First-principles data

With PET-OMat-S (machine-learned potential), we obtain for Nb<sub>4</sub>C<sub>3</sub>N [Pm-3m] (in the unit cell of Zr<sub>4</sub>C<sub>3</sub>N) a bulk elastic modulus of 158 GPa.

Calculations on Sr<sub>2</sub>CaZr<sub>2</sub>O<sub>7</sub> [I4mm] (in the unit cell of Sr<sub>2</sub>CaTi<sub>2</sub>O<sub>7</sub>) with GGA-PBE yield a CBM effective mass of 0.48 m₀.

Calculations on Zr<sub>7</sub>N<sub>4</sub>O<sub>8</sub> [P-1] with PBE0@PBE yield a calculated bandgap energy of 4.82 eV.

With GGA-PBE, we obtain for AlNbRu<sub>2</sub> [P4/mmm] a calculated bandgap energy of 0.00 eV.